First-principles data

According to hybrid DFT (HSE06), Ba$_2$MnB$_6$O$_{12}$ (10$\bar{1}$1) in R$\bar{3}$, rhombohedral (O termination above O, from the bulk band edges) has an electron affinity (EA) of 1.00 eV.
According to hybrid DFT (HSE06), BaCu$_2$S$_2$ (101) in I4/mmm, tetragonal (half a plane of Ba termination above Cu, from the bulk band edges) has an electron affinity (EA) of 1.49 eV.
At the hybrid DFT (HSE06) level, BaCaCuF$_6$ (010) in Imma, orthorhombic (half a plane of F termination above BaCaF$_2$, from the bulk band edges) shows an electron affinity (EA) of 3.44 eV.
According to hybrid DFT (HSE06), BiS$_2$ (001) in C2/m, monoclinic (S termination above Bi, from the bulk band edges) has an electron affinity (EA) of 3.62 eV.
According to DFT (r2SCAN), scheelite-type YVO$_4$ (101) in I4$_1$/a, tetragonal (Y termination above O, from the bulk band edges) has an electron affinity (EA) of 2.96 eV.
According to hybrid DFT (HSE06), the (111) surface of Mg2Al4Si5O18 in Cccm (ending in half a plane of O over MgO, from the bulk band edges) has an electron affinity (EA) of 2.15 eV.
According to DFT (r2SCAN), SrSnGeO$_5$ (130) in C2/c, monoclinic (2 O termination above O, from the bulk band edges) has an electron affinity (EA) of 4.16 eV.
According to hybrid DFT (HSE06), the (100) surface of ScNbIr2Sb2 in Pmn21 (ending in ScNbIr2Sb2 over ScNbIr2Sb2, from the bulk band edges) has an electron affinity (EA) of 3.25 eV.
At the hybrid DFT (HSE06) level, AgCd$_2$AlO$_4$ (110) in I$\bar{4}$2m, tetragonal (O termination above 2 Cd, from the bulk band edges) shows an electron affinity (EA) of 4.97 eV.
At the hybrid DFT (HSE06) level, SbAsTe$_3$ (201) in C2/m, monoclinic (Te termination above Te and As, from the bulk band edges) shows an electron affinity (EA) of 4.38 eV.
According to r²SCAN+rVV10, the (110) surface of Bi3GaS6 in Cmc21 (ending in S over Bi, from the bulk band edges) has an electron affinity (EA) of 4.38 eV.
According to r²SCAN+rVV10, Mg$_2$MnTe$_3$ (010) in Cc, monoclinic (Mg$_2$Te$_2$ termination above MgMnTe$_2$, from the bulk band edges) has an electron affinity (EA) of 3.40 eV.
According to r²SCAN+rVV10, β-GaS (0001) (S termination above Ga, from the bulk band edges) has an electron affinity (EA) of 3.95 eV.
According to hybrid DFT (HSE06), the (001) surface of Ga2VMoO6 in C2/c (ending in 3 O over Ga, from the bulk band edges) has an electron affinity (EA) of 2.96 eV.
At the r²SCAN+rVV10 level, Sr$_8$Bi$_4$OF$_2$ (103) in I4/mmm, tetragonal (Sr termination above F, from the bulk band edges) shows an electron affinity (EA) of 1.25 eV.
At the hybrid DFT (HSE06) level, CsMgH$_3$ (01$\bar{1}$2) in R$\bar{3}$m, rhombohedral (half a plane of H termination above Cs, from the bulk band edges) shows an electron affinity (EA) of 1.01 eV.
According to r²SCAN+rVV10, the (110) surface of Ag2Ga2Te3S in C2 (ending in Te over Ga, Te and Ga, from the bulk band edges) has an electron affinity (EA) of 4.33 eV.
According to DFT (r2SCAN), Y$_6$TeO$_{12}$ (0001) in R$\bar{3}$, rhombohedral (3 O termination above 3 O and 3 Y, from the bulk band edges) has an electron affinity (EA) of 2.82 eV.
According to hybrid DFT (HSE06), the (01-12) surface of K2PbCr2O8 in R-3m (ending in O over K, from the bulk band edges) has an electron affinity (EA) of 3.49 eV.
At the hybrid DFT (HSE06) level, Mg$_3$ReH$_7$ (21$\bar{3}$0) in P6$_3$/mmc, hexagonal (half a plane of H termination above 2 H (out of Mg$_2$H$_3$), Mg$_2$H (out of Mg$_2$H$_3$), half a plane of H and Mg$_2$Re$_2$, from the bulk band edges) shows an electron affinity (EA) of 1.68 eV.
According to DFT (r2SCAN), Zn$_3$InGaO$_6$ (11$\bar{2}$0) in R3m, rhombohedral (Zn$_3$InGaO$_6$ termination above Zn$_3$InGaO$_6$, from the bulk band edges) has an electron affinity (EA) of 4.47 eV.
At the DFT (r2SCAN) level, a (031) slab of RbLi6B2O6F in Pnma, #62 (terminated by 0.5 F (out of Li2B2O2F), with a half layer of Rb, 0.5 Li (out of 2 Li), 1.5 Li (out of 2 Li), a half layer of Rb, O, LiO, O, Li2B2O2F0.5 (out of Li2B2O2F) and LiO beneath, from the bulk band edges) shows an electron affinity (EA) of 0.12 eV.
According to hybrid DFT (HSE06), the (011) surface of AgAuF5 in P-1 (ending in F over F and AgAuF, from the bulk band edges) has an electron affinity (EA) of 6.86 eV.
At the hybrid DFT (HSE06) level, Ruddlesden-Popper Rb$_2$CdCl$_4$ (001) (Cl termination above Rb, from the bulk band edges) shows an electron affinity (EA) of 2.34 eV.